Computed values

DFT (PBEsol) gives LaCoPoO6 [P312] a bulk elastic modulus of 140 GPa.